[r2SCAN on HSE06 geometries] α-Al2O3 in R-3c, vacancy of Al, charge +1, spin 1, about C1 symmetry, nucleus: Al with 6 O at 1.84 to 2.01 Å, 1.87 Å from the atom with the most spin, mean of 2 alike (remark: the state is in doubt; the isotropic part lacks core polarization): ²⁷Al Fermi contact coupling A_iso = -9.62 MHz, ²⁷Al dipolar hyperfine coupling b (A∥ = a_iso + 2b) = 0.53 MHz
[r2SCAN+rVV10] phosphosilicate glass (P/Si molar ratio 0.125, simulated as Si32P4O74), one CO molecule, bottleneck of one cell, d(center–nearest atom) = 2.24 Å in the unperturbed host, guest–host d_min = 2.58 Å for C···O (remark: not checked against measurements; the glass is a bond-switching model; what the saddle joins is unconfirmed; the top is approximate, as no saddle converged): gas permeation barrier, taken as the maximum insertion energy along the easiest path through the glass with respect to the free gas = 0.71 eV, bottleneck energy of the easiest diffusion path through the glass, relative to the most stable site = 0.99 eV, zero-point vibrational energy correction to the permeation barrier height = 0.06 eV
[PBE0-D3(BJ)//ωB97X-D3(BJ)] the gas-phase dissociation Ta(iPr)Cl4 → TaCl4 + iPr (remark: not checked against measurements): bond cleavage energy at 0 K = 2.02 eV
[ωB97M-V//ωB97X-D3(BJ)] gas-phase dissociation Ti(SiH3)(OMe)3⁻ → Ti(OMe)3⁻ + SiH3 (remark: not checked against measurements): D(0 K) = 2.93 eV
[LAK on r2SCAN geometries] amorphous oxide with a metal composition of In:Ga:Zn = 4:2:3, O atom (bonded to 4 In; 3.72 Å from the defect) at interstitial H (charge -1; as a hydroxyl; nearest metals Ga at 2.4 Å, Zn at 2.5 Å, Ga at 2.8 Å, Ga at 2.9 Å and In at 3.0 Å) (remark: such values missed their lab check; a learned potential made the glass; it may ionize in a larger cell; metals trap two of the electrons, and in HSE06 such forms are almost never as stable as charge +1; includes a lasting rearrangement of the glass; the sign means little, as η is near 1): ¹⁷O QCC (C_Q) = -1.70 MHz
[PBEsol ΔSCF on HSE06 geometries] amorphous Al2O3 on amorphous InGaZn4O7, Al atom (bonded to 6 O at 1.83 to 2.03 Å; 2.1 Å into the amorphous Al2O3 from the interface) in a stack (remark: atoms' shifts narrowly missed their lab check; one small model of the interface; the frozen core made Al's shifts 12% off in test molecules): Al 2p CLS vs. mean BE inside a-Al2O3 = 0.52 eV, initial-state shift ΔEB of the Al 2p level relative to its mean in the interior of the amorphous Al2O3 = 0.65 eV, core-hole screening contribution to the Al 2p shift with respect to the average line in the interior of the amorphous Al2O3 = -0.13 eV
[RPBE//r2SCAN+rVV10] a-HfO2, initial OH density 6.7 nm⁻², OH → Br exchange 0.8 nm⁻², reaction OH(surface) + HBr(g) → Br(surface) + H2O(g), cell area 1.20 nm² (remark: not checked against measurements; one patch of a glass that a learned potential made): mean differential reaction energy over the range from zero to this coverage = -0.66 eV
[rev-vdW-DF2] CH3CH2CH2CH adsorbed on Al/Rh-terminated RhAl(110) (remark: this method missed its lab check): formation energy relative to CH4(g) and H2(g) = 2.95 eV
[HSE06 ΔSCF on r2SCAN geometries] amorphous oxide with a metal composition of In:Ga:Zn = 1:3:6, Zn atom (neighbours O at 1.87, 1.96 and 1.98 Å; H at 1.77 Å; nearest metal Zn at 2.91 Å; 1.72 Å from the defect) at an O vacancy holding one H (charge +1; as H on metal; the missing O was bonded to 1 Ga and 3 Zn; nearest metals Zn at 1.7 Å, Zn at 1.9 Å, Zn at 2.2 Å, Ga at 2.9 Å and Zn at 2.9 Å) (remark: not checked against measurements; a learned potential made the glass; without the cell's charged background, about 0.2 eV higher per unit of positive charge): ΔEB(Zn 2p) with respect to the pristine-film Zn average = 0.14 eV
[r2SCAN+rVV10] zinc blende AlN with Ca on 4.17% of the cation sites and Hf on 4.17% of the cation sites, stress-free, one quasi-random Al44Ca2Hf2N48 cell (remark: not checked against measurements): energy referenced to the wurtzite polymorph = 72.6 meV per formula unit
[r²SCAN] monoclinic gallium oxide, H_i–Si_Ga pair, charge state 0, at the Ga site coordinated by 4 O at 1.84–1.87 Å: avg. Bader charge (3 O sites, 1.8 Å from defect center) = -1.47 e, Bader charge on a single Ga atom at 2.1 Å from the defect centre = 1.89 e, Bader charge on a single O atom at 2.5 Å from the defect centre = -1.44 e, Bader charge on a single O atom at 2.7 Å from the defect centre = -1.29 e, avg. Bader charge (2 O sites, 2.8 Å from defect center) = -1.30 e, avg. Bader charge (2 Ga sites, 2.9 Å from defect center) = 2.00 e
[rev-vdW-DF2] (101) surface of α-cristobalite SiO2 with 4.9 Q³ silanols/nm², band of the rock of CH3 bonded to C (2 modes per cell) at the reacting site after the step O-H* + Ru(EtCp)(dmpd) → O-Ru(EtCp)* + Hdmpd (dmpd = 2,4-dimethylpentadienyl), simulation cell of 1.6 nm² (remark: not checked against measurements; the product may have lower forms): IIR per cell (E ⊥ surface) = 1.4 km/mol
[RPBE on r2SCAN geometries] hexagonal tantalum nitride in P-6m2, no. 187, Ru_N defect (remark: not checked against measurements; may not be converged with the cell's size): E_sol(Ru) vs. bulk Ru and N2 = 9.84 eV
[r²SCAN] cubic tantalum in Im-3m, no. 229, suspended (110)-oriented film, 0.7 nm in thickness,, thickness: 3 atomic layers, top-side adsorbate: ordered N at 6.5 atoms/nm², temperature: 300 K, transport direction: [1-1-1] (remark: not checked against measurements): ballistic conductance per unit width G/W = 7.95 G₀/nm, ballistic conductance per unit area = 0.877 ×10¹⁵ S/m², Sharvin conductance per unit area relative to the bulk value = 0.514, conductivity relative to bulk at the same constant relaxation time = 0.290, ballistic conductance normalized to the clean-film value in the same crystallographic direction = 0.613
[optB88-vdW//rev-vdW-DF2] decomposition of adsorbed CHCCHCCCHCO to adsorbed CHCCHCCCH and adsorbed CO on the Ru(10-11) surface (remark: the same calculation in rev-vdW-DF2 missed its lab check): activation barrier relative to the adsorbed reactant = 0.96 eV
[r²SCAN] a-In-Zn-O (cation ratio In:Zn = 1:3), O atom (bonded to 1 In and 3 Zn; to 2 In and 3 Zn without the defect; 3.56 Å from the defect) at interstitial H (charge -1; as a hydroxyl; nearest metals In at 2.3 Å, Zn at 2.4 Å, Zn at 2.6 Å, In at 2.7 Å and Zn at 2.7 Å) (remark: not checked against measurements; a learned potential made the glass; it may ionize in a larger cell; metals trap two of the electrons, and in HSE06 such forms are almost never as stable as charge +1; without the cell's charged background, about 0.2 eV higher per unit of positive charge; with the core hole its sign may differ): initial-state O 1s core-level binding energy shift relative to the O average in the defect-free film = -0.01 eV, initial-state contribution to the O 1s binding energy shift, referenced to the same atom with no defect present = -0.26 eV
[optB88-vdW//rev-vdW-DF2] SiH3F adsorbed on tetragonal MoSi2(110) with mixed Mo/Si termination (remark: the same calculation in rev-vdW-DF2 missed its lab check on binding energies): harmonic free energy of adsorption at 10 Pa and 200 °C = -0.07 eV, harmonic free energy of adsorption at 10 Pa and 300 °C = 0.18 eV, harmonic free energy of adsorption at 10 Pa and 400 °C = 0.42 eV
[r2SCAN+rVV10] antipolar orthorhombic (Pbca) HfO2 with La on 6.25% of the cation sites, Sc on 6.25% of the cation sites and compensating vacancies on 3.12% of the O sites, stress-free, one quasi-random Hf28La2Sc2O62 cell: crystal volume per cation-sublattice site = 33.48 Å^3
[scalar-relativistic MP2] germanium–lutetium neutral-atom pair in isolation, ΔE = E_pair − ΣE_atom, lowest electronic state identified (remark: not checked against measurements): E_int at R = 1.6 Å = 11.16 eV, E_int at R = 1.8 Å = 3.746 eV, E_int at R = 2 Å = 0.520 eV, E_int at R = 2.2 Å = -1.054 eV, E_int at R = 2.4 Å = -2.161 eV
[ωB97M-V//ωB97X-D3(BJ)] gas-phase dissociative ionization e⁻ + MeCHO → HCO⁺ + CH3 + 2 e⁻, parent molecule: acetaldehyde: reaction threshold energy from thermochemistry at 0 K = 11.79 eV
[RPBE//r2SCAN+rVV10] otherwise H-terminated Si(110), reaction P(SiH3)3(g) → P(SiH3)2* + SiH3* (dissociative adsorption) at two bonded surface atoms (bare Si and bare Si), surface supercell of 1.25 nm² (remark: not checked against measurements): adsorption energy of the reactant before it reacts (negative values mean binding) = -0.02 eV, E_rxn (product vs. separated reactants) = -0.84 eV
[r2SCAN-D4//ωB97X-D3(BJ)] the gas-phase ion-pair formation e⁻ + S2F10 → SF5⁺ + SF5⁻ + e⁻, parent molecule: disulfur decafluoride (remark: not checked against measurements): reaction threshold energy from thermochemistry at 0 K = 7.34 eV
[CCSD(T)//PBE0-D3(BJ)] gas-phase reaction GaF3(NH3) → GaF3 + NH3: bond-breaking enthalpy at 298 K = 154.3 kJ/mol
[transition-state theory on PBE0-D3(BJ)] gas-phase reaction Sb(NHtBu)3 → Sb(NH2)(NHtBu)2 + Me2C=CH2 (remark: not checked against measurements): log10(k∞/s⁻¹) at 200 °C = -16.1, log10(k∞/s⁻¹) at 300 °C = -11.0, log10(k∞/s⁻¹) at 400 °C = -7.4